{"compound": "amorphous InGaZnO4 of low density (5.24 g/cm³)", "system": "O atom (bonded to 1 In, 1 Ga and 1 Zn; 3.55 Å from the defect) at an O vacancy (charge 0; the missing O was bonded to 2 Ga and 1 Zn; nearest metals Ga at 1.5 Å, Ga at 1.6 Å, Zn at 1.9 Å, Zn at 3.1 Å and Ga at 3.7 Å)", "method": "r2SCAN meta-GGA", "remark": "not checked against measurements; a learned potential made the glass; with the core hole its sign may differ", "O 1s binding energy shift in the initial-state approximation, relative to the O mean in the pristine film [eV]": 0.24, "change in the atom's initial-state O 1s binding energy on introducing the defect [eV]": 0.21}